Computed values

When interstitially incorporated C close to where the SiO2 film meets the 4H-SiC(1-100) substrate (interface 1, 5.7 Å inside the a-SiO2, the +2 charge state binding to 1 O and 1 Si, the -2 state to 1 O and 2 Si) is calculated with HISS (remark: one site in one model; a metastable level in HSE06; includes a wider rearrangement of the stack; its depth differs with its charge; the same calculation in HSE06 missed its lab check), the E_t − E_v (+2/+1), 4H-SiC is 0.56 eV.